Calculated properties

When wurtzite GaN with Sc on 33.3% of the cation sites ((0001) film at +3% biaxial strain, one quasi-random Ga32Sc16N48 cell, lowest unconstrained path found for polarization reversal in 48 formula units) is calculated with HSE06 on r2SCAN+rVV10 geometries (remark: not checked against measurements), the polarization switching barrier is 61.5 meV per formula unit.

When GeO$_2$ anatase (space group I41/amd, zero stress, ideal anatase axes with a ≤ b) is calculated with PBEsol, the a is 3.723 angstrom, the b is 3.723 angstrom, the unit cell parameter c is 9.089 angstrom and the cell volume per formula unit is 31.50 Å³.

When a Si atom (in HISi; bonded to H and I, and to O and Ru of the surface) of reacted SiH2I2 (split into HISi (on O and Ru), H (on Ru) and I (on Ru)) on Ru(0001) with one hcp-bound O atom per four top-layer Ru atoms (2×2 periodicity) (at a coverage of 0.99/nm²) is calculated with r2SCAN+rVV10 (remark: other products may be lower), the interatomic distance between bonded Si and H atoms is 1.49 angstrom, the interatomic distance between bonded Si and I atoms is 2.63 angstrom, the r(Si_ads–O_surf) is 1.62 angstrom, the r(Si_ads–Ru_surf) is 2.38 angstrom and the vertical position with respect to the top non-H surface atom prior to adsorption is 0.9 angstrom.

We ran PBEsol (partly with r2SCAN force constants) + T-matrix and Boltzmann transport on P on Si's site in beta-Si3N4 (P63/m) (charge -1, P relaxed off the site, like an interstitial beside a vacancy, no free-carrier scattering, 1e20 defects/cm³, averaged over directions) (remark: the same calculation in r2SCAN missed its lab check on dopants that give free carriers; the defect's scattering is probably a little low; this method makes the pure crystal's conductivity far too high) and found that its lattice thermal conductivity (T = 300 K, boundary mean free path Λ$_b$ = 20 nm) is 16.9 W/(m·K), its lattice thermal conductivity (T = 300 K, boundary mean free path Λ$_b$ = 100 nm) is 33.7 W/(m·K) and its lattice thermal conductivity (T = 300 K, boundary mean free path Λ$_b$ = 1000 nm) is 62.8 W/(m·K).

When Pd$_{i}$ in cubic magnesium oxide (Fm$\bar{3}$m) is calculated with r2SCAN, the r$_{min}$(Pd–O), charge state q = +3 is 1.91 angstrom, the r$_{min}$(Pd–O), charge state q = +2 is 1.92 angstrom, the r$_{min}$(Pd–O), charge state q = +1 is 1.95 angstrom and the r$_{min}$(Pd–O), charge state q = 0 is 1.98 angstrom.

We ran ωB97X-D3(BJ) on gaseous Ge(SiMe3)Cl3⁻ (doublet, anion of: trichloro(trimethylsilyl)germane) and found that its r(Ge-Si) is 2.386 angstrom, its shortest centre–ligand Ge–Cl bond distance is 2.237 angstrom, its maximum Ge–Cl distance (central atom to ligand) is 2.406 angstrom, its θ$_{min}$(Cl–Ge–Cl) is 101 deg, its widest Cl–Ge–Cl angle is 153 deg and its min ∠Cl-Ge-Si is 96 deg.

When the etch step (*O)3Si(OH) + HF(g) → (*O)3SiF + H2O(g) (HF replacing OH) on amorphous SiO$_2$ with 1.4 × 10¹⁴ free OH groups/cm² (at the Si atom initially coordinated to four O atoms at 1.62, 1.63, 1.65 and 1.66 Å, breaking the 1.62 Å bond, 1.45 nm² supercell) is calculated with r2SCAN+rVV10 (remark: one patch of a glass that a learned potential made; one site of one small amorphous model; the surface is metastable, as it has a lower form), the Si-F distance at the transition state (a bond that the reaction forms) is 1.92 Å, the O-H distance at the transition state (a bond that the reaction forms) is 1.17 Å, the fluorine–hydrogen separation in the transition state for the bond that breaks is 1.20 angstrom, the silicon–oxygen separation in the transition state for the bond that breaks is 1.78 angstrom and the lower bound on the imaginary frequency of the transition state is 681 cm-1.

We ran harmonic transition-state theory on RPBE//rev-vdW-DF2 on the reaction CO2* → CO* + O* on Si-terminated hexagonal MoSi2(10-11) and found that its lg(k$_{rev}$/s⁻¹) at 300 °C, site-normalised, unit coverages is 0.2 and its base-10 logarithm of the reactive sticking coefficient at 300 °C is -7.2.

When gaseous SnMe3(acac)⁻ (doublet, anion of: (acetylacetonato)trimethyltin) is calculated with ωB97X-D3(BJ), the vibrational zero-point energy is 5.909 eV.

We ran harmonic transition-state theory on optB88-vdW//rev-vdW-DF2 on the reaction Ir(acac)(CO)2* → Ir(acac)(CO)* + CO* on Al/Ir-terminated IrAl(110) (acac: acetylacetonate) (remark: the same calculation in rev-vdW-DF2 missed its lab check on barriers) and found that its decadic logarithm of the forward rate coefficient in s⁻¹ at 200 °C is 7.9, its decadic logarithm of the forward rate coefficient in s⁻¹ at 300 °C is 8.8, its decadic logarithm of the forward rate coefficient in s⁻¹ at 400 °C is 9.5, its lg(k$_{rev}$/s⁻¹) at 300 °C, site-normalised, unit coverages is 5.4 and its base-10 logarithm of the reactive sticking coefficient at 300 °C is 0.0.

When the wet-etch step in which HCl in water breaks the In-O bond of the In$_2$O$_3$ cluster model In(OH)F(H$_2$O)-OIn(OH)$_2$(H$_2$O) (3 additional explicit water molecules, 1 M pre-associated etchant, alternative to the lowest pathway found, incoming group binds to the metal first) is calculated with r2SCAN-D4/SMD//B3LYP-D4 (remark: this method missed its lab check; the metal has fewer neighbors than in many solids, so may react far more easily than its film; the metal may hold too few waters; ωB97M-V's barriers on metals are below measured ones; forms with a further bridge, which can be much lower, were left out), the Gibbs energy of activation at 25 °C taken as the largest increase from the reactants or any preceding minimum is 44.7 kJ/mol.

When the isolated neutral Be–Lu diatomic system (lowest-lying state found, taken as positive with the positive pole at Lu) is calculated with scalar-relativistic r2SCAN, the dipole moment function μ(R) at R = 1.6 Å is 3.06 D, the dipole moment function μ(R) at R = 1.8 Å is 1.71 D, the dipole moment function μ(R) at R = 2 Å is 2.27 D, the dipole moment function μ(R) at R = 2.2 Å is 2.75 D and the dipole moment function μ(R) at R = 2.4 Å is 1.52 D.

We ran ωB97M-V//r2SCAN+rVV10 on the reaction Ge-H* + BuSH → Ge-SBu* + H2 (BuSH = butanethiol) on Si0.5Ge0.5(100), with OH on each dimer's Si and H on its Ge, on alternate sides of the row (1.22 nm² surface unit cell) (remark: not checked against measurements; one random arrangement of the alloy) and found that its reaction energy to the adsorbed products, relative to the separated reactants is -0.78 eV, its ΔE$_r$ for non-interacting reactants going to non-interacting products is -0.71 eV and its gaseous product desorption energy is 0.07 eV.

When gaseous Ti(OiPr)2 (name: diisopropoxotitanium) is calculated with ωB97X-D3(BJ), the r(Ti-O) (center to ligand) is 1.820 angstrom and the O-Ti-O bond angle is 165 deg.

When gaseous Os(OH)4 (name: tetrahydroxoosmium) is calculated with B2GP-PLYP-D3(BJ)//ωB97X-D3(BJ) (remark: not checked against measurements), the vertical photodetachment energy of the anion is 2.79 eV.

We ran rev-vdW-DF2 on Al(CH3CH(CH2)CH3)3 adsorbed on Al/Ni-terminated NiAl(110) precovered with 1.8 (Cp) per nm² (1.64 nm² surface supercell) (remark: this method missed its lab check on clean surfaces; an adsorbed state may be short-lived; it binds differently on the clean surface) and found that its adsorption energy difference from the bare surface (positive if weaker) is 0.19 eV.

We ran r2SCAN+rVV10 on 4-atom Au cluster on clean Ge(100), p(2×2) asymmetric-dimer reconstruction (most stable structure located, not reacted with the substrate) (remark: this method missed its lab check; may include a change of the surface itself; an atom lies within the surface; rests on an intact structure that is metastable against reacting with the surface; the flat form isn't level) and found that its E$_{detach}$ (one atom to an isolated adatom) is 0.36 eV.

When the gas-phase EI fragmentation MnOF + e⁻ → [MnF]⁺ + O + 2e⁻ is calculated with CCSD(T)//ωB97X-D3(BJ) (remark: not checked against measurements), the thermochemical reaction threshold ΔE(0 K) is 12.02 eV.

When an O atom (bonded to 1 In and 3 Zn at 1.94 to 2.20 Å) in a-InGaZnO (In:Ga:Zn = 1:1:2) (no defects, quench #1) is calculated with r2SCAN (remark: such values missed their lab check; a learned potential made the glass; the sign means little, as η is near 1), the nuclear quadrupole coupling constant C_Q of ¹⁷O is -1.66 MHz and the asymmetry parameter of the nuclear quadrupole interaction is 0.92.

We ran RPBE//r2SCAN+rVV10 on the reaction SiHCl(g) + H* → SiH2Cl* (insertion in a surface bond) at a surface Si atom on Si(001)-(2×1):H (surface cell area 2.36 nm²) (remark: not checked against measurements) and found that its pre-reaction adsorption energy, negative when bound is -0.11 eV and its E$_{rxn}$ (product vs. separated reactants) is -1.86 eV.

When an N atom (bonded to H, N and C, and to W of the surface) of intact adsorbed 1,2,4-triazole on bare W(110) surface (at a coverage of 0.88/nm²) is calculated with PBEsol ΔSCF on r2SCAN+rVV10 geometries (remark: not checked against measurements), the core-level N 1s binding-energy shift (relative to N bonded to H, C and N in gaseous triazole, after adding the adsorbate-free surface's work function) is -2.13 eV.

We ran rev-vdW-DF2 on dissociation of adsorbed CH$_3$CCH$_3$ into CH$_3$CCH$_2$* and H* on Si-terminated C54 TiSi$_2$(111) (remark: this method missed its lab check) and found that its forward activation barrier from the adsorbed reactant is 0.41 eV.

We ran DD-PBE0 on r2SCAN geometries on Al interstitial in a-La$_2$Si$_2$O$_7$ (charge state +1, averaged over cells) (remark: not checked against measurements; a learned potential made the glass; a saddle is unconfirmed; a lower path may be missing) and found that its overall barrier to travel 10 Å from the most stable position is 3.85 eV.

We ran r2SCAN-D4/SMD//B3LYP-D4 on the process HF + GeH$_2$(GeH$_3$)$_2$ → GeHF(GeH$_3$)$_2$ + H$_2$ in the aqueous phase (pure water as a continuum only, non-dissociated solutes at 1 mol/L) (remark: checked against only a few measurements; the continuum hydrates HF too weakly) and found that its ΔG of reaction (25 °C) is -31.8 kJ/mol.

When Hf-Al divacancy in HfAl (Cmcm) is calculated with PBEsol + transition-state theory with r2SCAN vibrations (remark: the same calculation in r2SCAN missed its lab check on diffusion in compounds; a lower path may exist), the log10 of the defect diffusion coefficient along the c axis in cm²/s at 300 °C is -8.0.

We ran r2SCAN on Cu self-diffusion along the Σ9 (111)/(-1-15)[1-10] asymmetric tilt grain boundary in fcc Cu (remark: this method missed its lab check; may depend on the cell's width) and found that its self-interstitial migration barrier along [11$\bar{2}$] (Cu) is 1.38 eV.

We ran r2SCAN+rVV10 on a free-standing (101) film of 5 cation layers cut from tetragonal (P42/nmc) ZrO2 (indexed on a 3.6 × 3.6 × 5.2 Å cell, with 4 × (O replaced by NH) on each face per 45 Å² cell) (remark: not checked against measurements) and found that its absolute in-plane polar displacement of the cations with respect to the anions at mid-film is 0.024 angstrom and its size of the out-of-plane polar shift between the cation and anion sublattices in the middle of the film is 0.000 angstrom.

We ran HSE06 on H_i in a-InGaZnO$_4$ (quench rate 270 K/ps) (realization no. 3 of the 168-atom cell) (remark: a learned potential made the glass; the activation energy is too high, to judge by measurements) and found that its macroscopic migration barrier, highest saddle on the easiest long-range path minus deepest-site energy, q = +1 is 1.60 eV.

When the reaction Hf(Me2amd)2* + F* + H(Me2amd)(g) → Hf(Me2amd)3* + HF(g) (Me2amd = N,N'-dimethylacetamidinate) at a top Hf atom (originally bonded to 5 F and 1 O) on amorphous HfO$_2$ with 6.7 F/nm² (surface unit cell of 1.19 nm²) is calculated with ωB97M-V//r2SCAN+rVV10 (remark: not checked against measurements; a state may be metastable; crowded by its periodic images; one patch of a glass that a learned potential made; the surface is metastable, as it has a lower form), the ΔE$_{uptake}$ of the ligand is 0.03 eV.

When gaseous PH2Br (name: bromophosphine) is calculated with ωB97X-D3(BJ), the vibrational zero-point energy is 0.505 eV.

We ran ωB97M-V without VV10//ωB97X-D3(BJ) on gaseous Mo(NtBu)2F2 (name: bis(tert-butylimido)difluoromolybdenum) (remark: not checked against measurements) and found that its static isotropic electronic polarizability α$_{iso}$ is 23.7 Å³.

We ran rev-vdW-DF2 on splitting of chemisorbed SiFI3 into adsorbed SiI3 and a fluorine adatom on Si-terminated NiSi2(111) (remark: this method missed its lab check; the path may rise further; only an estimate, as no saddle converged) and found that its forward activation barrier from the adsorbed reactant is 0.34 eV and its transition-state energy referenced to the vapor-phase reactant is -0.34 eV.